DFT results

With r²SCAN+D3(BJ), we obtain for stibnite (Sb2S3) (+0.75% [001] uniaxial strain) an electron effective mass m* of 0.42 m_e.
With rVV10, we obtain for SnSe (space group P21/m) (-2% uniaxial strain along [100]) (remark: doubtful) an electron effective mass m* of 0.21 m_e.
With LDA, we obtain for Cu2HPS4 (space group P1, no. 1) (remark: doubtful) an electron effective mass m* of 0.50 m_e.
With LDA, we obtain for Sn2SeTe (space group Cm, no. 8) an electron effective mass m* of 0.18 m_e.
As measured, Nb2O5 (α) has an electron mass of 4 m_e (oxygen-deficient, n-type, Seebeck effect). Calculations on R-Nb2O5 (space group C2/m) (+2.4% uniaxial strain along [001], other dimensions held) with LDA yield an electron effective mass m* of 0.63 m_e.
Calculations on WSe2 (space group P-6m2, no. 187) (-3% (0001) biaxial strain) with HSE06+D3 yield an electron effective mass m* of 0.41 m_e.
With r²SCAN, we obtain for Ba4Zn2PNAs2 (space group Pm, no. 6) (-1% (001) biaxial strain) an electron effective mass m* of 0.34 m_e.
Calculations on C16H16N2Te4 (space group P-1, no. 2) with HSE06+D3(BJ) (remark: doubtful) yield an electron effective mass m* of 2.35 m_e.
With GGA-PBEsol, we obtain for SiC2N4 (space group Pn-3m, no. 224) (+3% (001) biaxial strain) an electron effective mass m* of 0.77 m_e.
With r²SCAN, we obtain for AuPbSeF (space group P4/nmm, no. 129) (same cell size and shape as AgPbSeF) an electron effective mass m* of 0.39 m_e.
With r²SCAN, we obtain for CdHg2Zn2S5 (space group R3m) (at 4 GPa) an electron effective mass m* of 0.12 m_e.
Calculations on AsNO (space group Cc) with r²SCAN yield an electron effective mass m* of 0.51 m_e.
Calculations on S (space group C2/c, no. 15) with rev-vdW-DF2 yield an electron effective mass m* of 0.67 m_e.
Calculations on B5PAs2Sb2 (space group I-4m2, no. 119) with rSCAN yield an electron effective mass m* of 0.44 m_e.
With GLLB-SC, we obtain for B6As5Sb (space group Pm, no. 6) (-3% biaxial strain in (100), no Poisson relaxation) an electron effective mass m* of 0.31 m_e.
With GGA-PBEsol, we obtain for Li2RaTiSe4 (space group I-42m) an electron effective mass m* of 2.31 m_e.
Calculations on C4H5N3O5 (space group P-1, no. 2) (-3.6% (001) biaxial strain) with r²SCAN+D4 (remark: doubtful) yield an electron effective mass m* of 5.35 m_e.
With HSE, we obtain for TiNiGe half-Heusler an electron effective mass m* of 0.64 m_e.
With LDA, we obtain for monoclinic CBr4 (space group C2/c, no. 15) (at a pressure of 8 GPa) an electron effective mass m* of 1.47 m_e.
With rSCAN, we obtain for tetragonal PtS (+1.5% (001) biaxial strain) an electron effective mass m* of 1.03 m_e.
As measured, unstrained GaN (zincblende, F-43m) has an electron mass of 0.15 m_e. With HSE, we obtain for beta-GaN (+0.8% [110] uniaxial strain) an electron effective mass m* of 0.19 m_e.
Calculations on Sr2CaI6 (space group C2/m, no. 12) with r²SCAN+D3(BJ) (remark: doubtful) yield an electron effective mass m* of 0.62 m_e.
Calculations on KMg3CdP3 (space group Pmm2) with LDA yield an electron effective mass m* of 0.40 m_e.
Calculations on BeHg3S4 (space group P-43m, no. 215) (+1.2% (001) biaxial strain) with vdW-DF3-opt1 (remark: doubtful: the gap is so narrow that the bands may be inverted) yield an electron effective mass m* of 0.06 m_e.